{"formula": "CsSnICl2", "sg": "P21/m", "xc": "r2SCAN+rVV10 shifted to the HSE06 gap", "refractive index at 589 nm (perpendicular to the ab plane)": 1.91, "refractive index at 589 nm (along b)": 1.98, "refractive index at 589 nm (along a)": 2.67}
{"formula": "Sc2Ge2O7", "sg": "Fd-3m", "xc": "r2SCAN", "mean electron mass [electron masses]": 2.40}
{"formula": "TaV3C2", "sg": "Imma", "xc": "r2SCAN", "electrons per atom (filled shells, Ta 5d)": 3.9, "band centre from the Fermi level (filled shells, Ta 5d) [eV]": -3.21, "electrons per atom (filled shells, V 3d)": 3.9, "band centre from the Fermi level (filled shells, V 3d) [eV]": -2.39, "electrons per atom (filled shells, C 2p)": 3.4, "band centre from the Fermi level (filled shells, C 2p) [eV]": -4.68}
{"formula": "Ti6Sn2C", "sg": "P-3m1", "xc": "r2SCAN", "sizes of spin moments (with spin-orbit coupling, Ti) [μB]": 0.27}
{"formula": "MgPt5Ga", "sg": "P4/mmm", "xc": "r2SCAN", "states at the Fermi level per eV per atom of its element (Pt 5d)": 0.85, "states at the Fermi level per eV per atom of its element (Ga 4s)": 0.097, "states at the Fermi level per eV per atom of its element (Ga 4p)": 0.39}
{"formula": "Cr2VS4", "sg": "Cm", "xc": "r2SCAN shifted to the HSE06 gap", "refractive index at long wavelengths": 3.73, "electronic permittivity": 13.9, "refractive index at 589 nm": 2.85, "birefringence at long wavelengths": 0.278, "birefringence at 589 nm": 0.456, "onset of direct absorption at 1 per μm [eV]": 1.21}
{"formula": "Sr4RhNbO8", "sg": "Cmmm", "xc": "r2SCAN", "electron mass (along a) [m_e]": 0.28, "electron mass (along c) [m_e]": 0.28}
{"formula": "monoclinic AlNbO4", "sg": "C2/m", "xc": "r2SCAN", "field gradient Vzz (Al) [×10²¹ V/m²]": -0.48, "field gradient's asymmetry (Al)": 0.14, "quadrupole coupling size (Al) [MHz]": 1.71, "highest NQR line (Al) [MHz]": 0.512, "field gradient Vzz (Nb) [×10²¹ V/m²]": 1.89, "field gradient's asymmetry (Nb)": 0.73}
{"formula": "K3FeAs2", "sg": "Ibam", "xc": "r2SCAN+rVV10", "hole mass (along c) [m_e]": 0.53, "hole mass (along b) [m_e]": 8.5, "hole mass (along a) [m_e]": 8.5}
{"formula": "La5MgIn4", "sg": "P4/mmm", "xc": "r2SCAN", "field gradient Vzz (Mg) [×10²¹ V/m²]": 0.84, "field gradient's asymmetry (Mg)": 0.00, "quadrupole coupling size (Mg) [MHz]": 4.05, "highest NQR line (Mg) [MHz]": 1.21}
{"formula": "2H-silver gallium oxide", "measured": "AgGaO2 (α, delafossite, R-3m): band gap = 2.38 eV", "xc": "GW (G₀W₀@r2SCAN)", "calculated band gap [eV]": 2.21}
{"formula": "Mn3Rh3Pt2", "sg": "Cmmm", "xc": "r2SCAN", "states at Fermi level with spin-orbit coupling [per eV per atom]": 0.72, "cohesive energy with spin-orbit coupling [eV/atom]": 4.91}
{"formula": "CsCoScTe3", "sg": "Cmcm", "xc": "r2SCAN+rVV10", "calculated least direct gap [eV]": 0.64, "calculated band gap with spin-orbit coupling [eV]": 0.60}
{"formula": "Mg6PtCu2", "sg": "Immm", "xc": "r2SCAN", "mean Bader charge (Mg) [e]": 1.44, "mean Bader charge (Pt) [e]": -3.85, "mean Bader charge (Cu) [e]": -2.40}
{"formula": "CaHf(BO3)2", "sg": "R-3", "xc": "r2SCAN", "field gradient Vzz (O) [×10²¹ V/m²]": -5.60, "field gradient's asymmetry (O)": 1, "quadrupole coupling size (O) [MHz]": 3.46, "highest NQR line (O) [MHz]": 0.917}
{"formula": "Ca3YB24", "sg": "Cmmm", "xc": "r2SCAN", "colour CIELAB (L*)": 57, "colour CIELAB (a*)": -3, "colour CIELAB (b*)": -8, "colour CIELAB (C*)": 9}